Computed values

Task: estimate the r²SCAN+rVV10 result for a surface Al atom (bonded to 6 Al, and to Mo of the adsorbate; 0.4 Å above the adsorbate-free surface's top heavy atom) beside reacted MoO2Cl2 (split into ClMo (on Al), 2 × O (on Al) and Cl (on Al)) on adsorbate-free Al(111) (0.91 nm⁻² coverage) (remark: other products may be lower).
Answer: length of the shortest aluminum–aluminum bond 2.74 Å, upper end of the Al–Al bond-length range 2.93 Å and interatomic distance of the Al-Mo bond (substrate to adsorbate) 2.69 Å